Computed values

r²SCAN+rVV10 run on Rb₂PdIBr₃ (Amm2, no. 38) finished: electrons per atom (filled shells, Rb 4p) = 6.0, band centre from the valence band top (filled shells, Rb 4p) = -9.80 eV, electrons per atom (filled shells, Pd 4d) = 9.0, band centre from the valence band top (filled shells, Pd 4d) = -1.63 eV, electrons per atom (filled shells, I 5p) = 5.4, band centre from the valence band top (filled shells, I 5p) = -1.39 eV